Computed values

- CdSbS₂Br(001) surface in No. 12, terminated by S over Sb, from the bulk band edges: HSE06 ionization potential 5.99 eV
- BaC4O4 in I4/mcm, (100) surface, ending in 2 O over 2 C, from the bulk band edges: HSE06 ionization potential 6.25 eV
- ScSe2 in C2/m, (201) surface, ending in Se over Se and Sc, from the bulk band edges: r2SCAN ionization potential 5.88 eV
- Ba3Sc4O9 in R-3m, (02-27) surface, ending in Ba3Sc4O9 over Ba3Sc4O9, from the bulk band edges: r2SCAN ionization potential 4.56 eV